First-principles data

Task: estimate the DFT (LDA) result for InGe3O6H3 (R3m) (remark: doubtful: it includes the strain energy of another functional's geometry).
Answer: formation energy from the elements -1.2 eV/atom

Q: What does DFT-PBEsol give for Pb3Si (Pmma)?
A: The formation energy from the elements is 0.4 eV/atom.

Task: estimate the DFT-PBEsol result for CuGaSi2O6 (R3).
Answer: formation energy from the elements -2.1 eV/atom

Q: What does DFT-PBEsol give for SbIn3Te6 (P21/m)?
A: The formation energy from the elements is -0.2 eV/atom.

Q: What does vdW-DF-C09 give for Hf2TaZrS8 (P3m1)?
A: The formation energy from the elements is -1.8 eV/atom.

Q: What does RPA@r2SCAN give for Sc3AuO6 (P-1) (remark: doubtful: it includes the strain energy of another functional's geometry)?
A: The formation energy from the elements is -2.9 eV/atom.

Task: estimate the WC result for Sc3As2Te (P63/mmc) (remark: doubtful: it includes the strain energy of another functional's geometry).
Answer: formation energy from the elements -1.5 eV/atom

Task: estimate the DFT-r2SCAN result for FeAu9Cu2 (P4/mmm) (remark: doubtful: it includes the strain energy of another functional's geometry).
Answer: formation energy from the elements 0.0 eV/atom

Q: What does DFT-r2SCAN give for Ca2NiN2 (C2/m)?
A: The formation energy from the elements is -0.7 eV/atom.

Task: estimate the DFT-PBEsol result for In4NAsBi2 (P3m1).
Answer: formation energy from the elements 0.2 eV/atom

Q: What does PET-OMAD-S (machine-learned potential) give for B19 NbPt?
A: The formation energy from the elements is -0.7 eV/atom.

Q: What does DFT-r2SCAN give for MnRhNiZn (Pmmm)?
A: The formation energy from the elements is -0.4 eV/atom.